{"formula": "Fe3NiB2", "sg": "Fmm2", "case": "(110) surface, 7.2 Å film", "xc": "PET-OMat-S (machine-learned potential)", "surface formation energy [J m⁻²]": 2.5}